Computed values

1. hexagonal Ti4Sn2CP (space group P-6m2, hexagonal), superlattice period 2 + 2: GGA-PBEsol density of states within about 0.4 eV of the Fermi level 0.581 states/eV per atom
2. IrRhSi2 (space group Pmn21), 2 + 2 superlattice: SCAN density of states within about 0.4 eV of the Fermi level 0.307 states/eV per atom
3. SrIr2B2 (space group Fddd): GGA-PBEsol density of states within about 0.4 eV of the Fermi level 0.193 states/eV per atom
4. orthorhombic MoSi (space group Pnma, orthorhombic): r²SCAN (remark: doubtful: the average over energy may be far from the value at the Fermi level itself, and can even change the other way) density of states within about 0.4 eV of the Fermi level 0.404 states/eV per atom
5. rhombohedral Sc2Os3Co (space group R-3m, rhombohedral): optB88-vdW density of states within about 0.4 eV of the Fermi level 0.958 states/eV per atom, spin polarisation near the Fermi level -15.56 %, largest spin moment on one atom 0.505 μB
6. Ba8PbGeP2 (space group P4/mmm), 1 + 1 superlattice: SG4 density of states within about 0.4 eV of the Fermi level 0.617 states/eV per atom
7. tetragonal Zr3Ru2Ir (space group P4/mmm, tetragonal): HSE density of states within about 0.4 eV of the Fermi level 0.405 states/eV per atom
8. monoclinic Ag2AsPSe2 (space group P21/m, monoclinic), superlattice period 1 + 1: HSE (remark: doubtful: the average over energy may be far from the value at the Fermi level itself, and can even change the other way) density of states within about 0.4 eV of the Fermi level 0.082 states/eV per atom
9. tetragonal ordered CaRhSi0.5Ge0.5N (space group P4mm, tetragonal), superlattice period 1 + 1: HLE17 density of states within about 0.4 eV of the Fermi level 0.207 states/eV per atom
10. orthorhombic ScTiAu2 (space group Pmm2, orthorhombic), superlattice period 1 + 1: GGA-PBEsol density of states within about 0.4 eV of the Fermi level 1.051 states/eV per atom, spin polarisation near the Fermi level 13.37 %, shear modulus (Hill average) 32.86 GPa, Young's modulus (Hill average) 90.82 GPa, highest zone-centre vibration of the computed cell 227.9 cm⁻¹, largest spin moment on one atom 0.417 μB
11. ScZr3P2 (space group I4mm): OFR2 density of states within about 0.4 eV of the Fermi level 0.607 states/eV per atom
12. Nb3Sb (space group Pm-3n): sX-LDA density of states within about 0.4 eV of the Fermi level 0.586 states/eV per atom